DFT results

Calculations on an O atom (bonded to 3 Ga; 3.76 Å from the defect) at an O vacancy holding one H (charge +1; as H on metal; the missing O was bonded to 3 Ga; nearest metals Ga at 1.8 Å, Ga at 2.2 Å, Ga at 2.3 Å, Ga at 3.1 Å and Ga at 3.6 Å) in Ga₂O₃ in the amorphous phase with DFT-r2SCAN (remark: such values missed their lab check; a learned potential made the glass) yield a ¹⁷O quadrupolar coupling constant C_Q of 5.05 MHz and a quadrupolar asymmetry parameter η_Q of 0.36.
With DFT-PBEsol, we obtain for diffusion of the pair of substitutional W and a vacancy on Ni sites in bulk CsCl-type NiAl (remark: not checked against measurements) a migration energy of 2.59 eV.
With PBEsol on HSE06 geometries, we obtain for W on Hf's site next to a vacancy of Hf in monoclinic HfO2 [P21/c] (charge -1, spin 1/2, about C1 symmetry, nucleus: Hf with 7 O at 2.04 to 2.26 Å, 4.28 Å from the atom with the most spin) (remark: this charge is never the stable one; the isotropic part lacks core polarization) a ¹⁷⁷Hf Fermi contact hyperfine interaction of 1.59 MHz and a ¹⁷⁷Hf anisotropic hyperfine parameter b (A∥ = a + 2b) of 0.52 MHz.
With DFT (LDA), we obtain for (In, Mo) co-doped anatase TiO₂ (2 In_Ti + 1 Mo_Ti in 16 f.u.) (most favorable arrangement found, no external stress) (remark: the same calculation in r2SCAN+rVV10 missed its lab check; the rutile cell can't hold a distortion that may lower it; these methods wrongly put other TiO2 phases below rutile) an energy relative to rutile of -2.0 meV per formula unit.
Calculations on solid Cd2(S2CNEt2)4 (2 formula units per primitive cell of the P21/c molecular crystal) with rev-vdW-DF2 (remark: this method missed its lab check on differences between like compounds; melting and decomposition are ignored; this method overstates metal-organics' vapor pressures, on average over tenfold; this functional's sublimation energies depend on the pseudopotentials) yield a log10 of the vapor pressure in Pa at 200 °C of 0.1.
With PBE0-D3(BJ) on r2SCAN+rVV10 geometries, we obtain for the reaction Si-O + H2S → Si-SH + H-O of one molecule with one Si-O bond in amorphous Si₃₆O₇₅H₆ cell representing SiO₂ with one OH per six silicon atoms (site-averaged over 3 representative bonds) (remark: the same calculation in r2SCAN+rVV10 missed its lab check on reaction energies; the glass is a bond-switching model; at some sites the attacked bond doesn't fully break) a reaction energy relative to the gas-phase molecule and the pristine glass (negative = exothermic) of 1.45 eV.
With rev-vdW-DF2, we obtain for an ordered monolayer of the phosphonic acid C2H7O3P (R-PO(OH)2 → RPO3H* + ½ H2, R = ethyl) on bare Ir(111) (4.49 molecules per nm², 2 per cell) an average number of bonds anchoring the adsorbate to the surface of 2 per molecule and a mean O_ads–Ir_surf bond length of 2.16 Å.
Calculations on TS2 for the aqueous H₂SO₅ oxidation of the Si-Si bond in the SiF₃-SiH₃ silicon cluster (3 further explicit waters, etchant at 1 mol/L, its parts already together, multistep oxidation; at this point: Si-O forms, Si-Si breaks, O-O breaks and H transfer) with B3LYP-D4/C-PCM yield an interatomic distance r(Si-Si) for the bond to the departing group of 2.428 Å and an imaginary-mode frequency ν_i (magnitude) of 405 1/cm.